DFT results

At the r2SCAN level, orthorhombic ordered Hf0.75Zr0.25O2 (Pmm2, orthorhombic) (remark: doubtful: it includes the strain energy of another functional's geometry) shows an E_form of -3.85 eV/atom.